First-principles data

formula	space group	case	experiment	functional	remark	result
NaRb3H4	C2	-	-	PBE	doubtful	direction-averaged hole mass mh (harmonic mean) 1.753 m₀
Si2C3	I-4m2	-	-	PBEsol	-	direction-averaged hole mass mh (harmonic mean) 0.572 m₀
Na2Ba2H3F3	P-4m2	at 3 GPa	-	PBEsol	-	direction-averaged hole mass mh (harmonic mean) 1.647 m₀
La2LuAlO6	C2/m	-3.6% uniaxial strain along [010]	-	r2SCAN	doubtful	direction-averaged hole mass mh (harmonic mean) 1.263 m₀
hexagonal diamond (C)	-	at 2 GPa	C (diamond, Fd-3m) at ambient pressure: hole mass = 0.75 m_e (300 K, density-of-states)	rSCAN	-	direction-averaged hole mass mh (harmonic mean) 0.421 m₀
PbSe	-	atomically thin sheet, +2.4% biaxial strain in its plane	-	optB88-vdW	-	direction-averaged hole mass mh (harmonic mean) 0.175 m₀; strain energy per atom 12.43 meV per atom; avg. in-plane σ2D (tension > 0) 1.572 N/m
CdSnSi2O7	C2	-1.5% biaxial strain in the (001) plane	-	PBEsol	-	direction-averaged hole mass mh (harmonic mean) 1.998 m₀
Al3PAs2	I-4m2	on the lattice of Ga3PAs2	-	LDA	-	direction-averaged hole mass mh (harmonic mean) 0.275 m₀; isotropic shear modulus μ (Hill approximation) 45.03 GPa; VRH Young's modulus 114.1 GPa; elastic stiffness constant C11 151.1 GPa; elastic stiffness constant C12 33.34 GPa